DFT results

## RbNbO3 (P4mm), temperature: 300
DFT (r2SCAN) results
c-axis κ_lat at 300 K from first-principles Boltzmann transport (r²SCAN): 2.72 W m-1 K-1

## MnCoRhGa (F-43m)
DFT (r2SCAN) results
formation enthalpy: -0.43 eV/atom

## LaY3BiTe3 (Pm-3m)
DFT (r2SCAN) results
volumetric mass density: 6.64 g/cm³
ΔE vs. competing phases: 26 meV per atom
E_coh: 4.67 eV/atom
DOS at the Fermi level: 0.54 per eV per atom

## Ti7Si4N13 (R-3m)
DFT (r2SCAN) results
calculated E_gap: 0.00 eV